PBEsol on HSE06 geometries gives Pd on Hf's site in monoclinic HfO2 (P21/c) (charge +1, spin 1/2, about C1 symmetry, nucleus: Hf with 7 O at 2.04 to 2.26 Å, 4.73 Å from the atom with the most spin) a net spin on the atom (in its Voronoi cell) of 0.000 electrons.
r²SCAN on HSE06 geometries gives a B_C-H_i pair in 3C-silicon carbide (3C polytype, charge +1, spin 1/2, about C2v symmetry, nucleus: C with 4 Si at 1.88 to 1.89 Å, 6.16 Å from the atom with the most spin, mean of 2 alike) (remark: probably depends on the cell's size) a net spin on the atom (in its Voronoi cell) of 0.022 electrons.
PBEsol on HSE06 geometries gives a C_O-Ti_Zr pair in baddeleyite (zirconia) (charge -1, spin 1/2, on the O site with 4 Zr at a mean 2.21 Å, about C1 symmetry, nucleus: Zr with 6 O at 2.04 to 2.32 Å and 1 C at 2.26 Å, 2.26 Å from the atom with the most spin) (remark: this charge is never the stable one) a net spin on the atom (in its Voronoi cell) of 0.030 electrons.
HSE06 predicts that Fe on La's site in hexagonal La2O3 (P-3m1) (charge +2, spin 7/2, about Cs symmetry, nucleus: La with 7 O at 2.34 to 2.72 Å, 3.41 Å from the atom with the most spin, mean of 2 alike) has a net spin on the atom (in its Voronoi cell) of 0.000 electrons, a net p spin on the atom (in its PAW sphere) of 0.001 electrons and a net d spin on the atom (in its PAW sphere) of -0.001 electrons.
PBEsol on HSE06 geometries predicts that Au on Si's site next to Sb on Si's site in diamond cubic Si (Fd-3m) (charge 0, spin 1, about C3v symmetry, nucleus: Si with 3 Si at 2.31 to 2.35 Å and 1 Au at 2.39 Å, 2.39 Å from the atom with the most spin, mean of 3 alike) (remark: the ground state is unsure) has a net spin on the atom (in its Voronoi cell) of 0.209 electrons.